Simulation summary

MnFe₂Pd₃ (space group P4/mmm, tetragonal) by LDA -> total magnetic moment per atom 1.73 μ_B/atom
TlFeTiO₄ (space group Pnma, orthorhombic) by r2SCAN -> total magnetic moment per atom 0.00 μ_B/atom
Mo₃Fe₃Sn₂ (space group Amm2, orthorhombic), +1.2% uniaxial strain along [001] by PBEsol -> total magnetic moment per atom 0.87 μ_B/atom
VSnS₄, two-dimensional structure, -2% biaxial strain in its plane by PBEsol -> total magnetic moment per atom 0.09 μ_B/atom